Computed values

r²SCAN run on Fe₃Ni₄Zn (P4/mmm, tetragonal) finished: magnetic anisotropy field calculated with the r2SCAN functional = -0.80 T, κ (magnetic hardness, r2SCAN) = 0.00, magnetic energy product limit calculated with r²SCAN = 0 kJ/m³, magnetic polarization (J = μ_0M) from r2SCAN = 1.47 T